First-principles data

The recoil ejection of N from the surface of (110)-oriented molybdenum with 7.2 × 10¹⁴ nitrogen atoms/cm² added to its bare surface (individual trajectory of nitrogen recoiling perpendicularly outward from the very top of the slab, initial kinetic energy 6.784 eV, 3 N–Mo bonds to the surface, 0 K, 0.84 nm² cell) was studied in r2SCAN molecular dynamics, where its E⊥(N) at t = 5.86 fs equals 4.75 eV, its E⊥(N) at t = 13.96 fs equals 1.81 eV, its E⊥(N) at t = 27.21 fs equals 0.72 eV, its E⊥(N) at t = 44.06 fs equals 0.39 eV and its E⊥(N) at t = 69.32 fs equals 0.26 eV.